{"compound": "MoPO4", "space_group": "Pnma", "method": "DFT-r2SCAN", "magnetic moment [μB per atom]": 0.0}
{"compound": "K3TmSb2", "space_group": "Ia-3", "method": "DFT-r2SCAN", "remark": "4f moments left out", "magnetic moment [μB per atom]": 0.0}
{"compound": "MgNiFeRuO6", "space_group": "R3", "method": "DFT-HSE06", "magnetic moment [μB per atom]": 0.6}
{"compound": "Al2SnAs2", "space_group": "R3m", "method": "r2SCAN+rVV10", "magnetic moment [μB per atom]": 0.0}
{"compound": "PtAu2O5", "space_group": "P-1", "method": "r2SCAN+rVV10", "magnetic moment [μB per atom]": 0.0}
{"compound": "Sn4As2Se", "space_group": "Cmcm", "method": "r2SCAN+rVV10", "magnetic moment [μB per atom]": 0.0}
{"compound": "RuAl2Si", "space_group": "Cmcm", "method": "DFT-r2SCAN", "magnetic moment [μB per atom]": 0.0}
{"compound": "IrTe3", "space_group": "P-31m", "method": "r2SCAN+rVV10", "magnetic moment [μB per atom]": 0.0}
{"compound": "BaAuInO4", "space_group": "P-1", "method": "DFT-r2SCAN", "magnetic moment [μB per atom]": 0.0}
{"compound": "VPd5Se", "space_group": "P4/mmm", "method": "DFT-r2SCAN", "magnetic moment [μB per atom]": 0.0}
{"compound": "MnTiO4", "space_group": "Cmmm", "method": "r2SCAN+U", "magnetic moment [μB per atom]": 0.0}
{"compound": "LiInSe2", "space_group": "P-4m2", "method": "DFT-r2SCAN", "magnetic moment [μB per atom]": 0.0}
{"compound": "LaCr3", "space_group": "P4/nmm", "method": "DFT-r2SCAN", "magnetic moment [μB per atom]": 0.0}
{"compound": "In7Si", "space_group": "R-3m", "method": "DFT-PBEsol", "magnetic moment [μB per atom]": 0.0}
{"compound": "CoGa2Se3", "space_group": "C2/m", "method": "r2SCAN+rVV10", "magnetic moment [μB per atom]": 0.0}
{"compound": "K14(Se3)(PO4)4", "space_group": "P1", "method": "DFT-r2SCAN", "magnetic moment [μB per atom]": 0.0}
{"compound": "CeYPaO6", "space_group": "P3m1", "method": "DFT-r2SCAN", "magnetic moment [μB per atom]": 0.0}
{"compound": "HoCu4Au", "space_group": "F-43m", "method": "DFT-r2SCAN", "remark": "4f moments left out", "magnetic moment [μB per atom]": 0.0}
{"compound": "HfTiMn3SiH3", "space_group": "P63mc", "method": "DFT-PBEsol", "magnetic moment [μB per atom]": 0.0}
{"compound": "CrSi4O11", "space_group": "Pmc21", "method": "r2SCAN+U+rVV10", "magnetic moment [μB per atom]": 0.0}
{"compound": "ordered Mg0.5Zn0.5Sb", "space_group": "P42/mmc", "method": "r2SCAN+rVV10", "magnetic moment [μB per atom]": 0.0}
{"compound": "Cs8AuTl3In5Ga3", "space_group": "P63", "method": "r2SCAN+rVV10", "magnetic moment [μB per atom]": 0.0}
{"compound": "ordered MnNiSb0.5As0.5", "space_group": "I-42d", "method": "DFT-r2SCAN", "magnetic moment [μB per atom]": 1.3}
{"compound": "W4MnB4", "space_group": "Immm", "method": "DFT-r2SCAN", "magnetic moment [μB per atom]": 0.0}